Simulation summary

Q: What does mBEEF give for Y2Ir3GaSi4 [P-4m2]?
A: The density of states within about 0.4 eV of the Fermi level is 0.455 states/eV per atom.

Task: estimate the DFT (PBEsol) result for tetragonal Hf4ScZn5 [P4/mmm, #123].
Answer: formation energy -0.25 eV per atom

Task: estimate the r2SCAN meta-GGA result for the (11-20) surface of NaLiZnTe2 [P3m1] (6.6 Å film).
Answer: calculated band gap 2.37 eV

Task: estimate the PET-OMAD-S (machine-learned potential) result for a neutral Sc vacancy in Sc2Ag3 [I4/mmm] (25-atom cell, Sc-rich).
Answer: formation energy 2.25 eV